compound  symmetry  system  functional  remark  ²⁷Al Fermi contact coupling A_iso [MHz]  b(²⁷Al) = (A_∥ − A_iso)/2 [MHz]
α-Al2O3  R-3c  C–Ga defect pair (CO–GaAl), charge -1, spin 1/2, about C1 symmetry, nucleus: Al with 5 O at 1.88 to 2.05 Å and 1 C at 1.89 Å, 1.89 Å from the atom with the most spin  PBEsol on HSE06 geometries  the isotropic part lacks core polarization  -17.7  2.72
wurtzite AlN  P63mc  Li on Al's site next to interstitial H, charge +1, spin 1, about Cs symmetry, nucleus: Al with 4 N at 1.87 to 1.90 Å, 1.9 Å from the atom with the most spin, mean of 4 alike  DFT-HSE06  the ground state is unsure; the isotropic part lacks core polarization  -13.9  0.54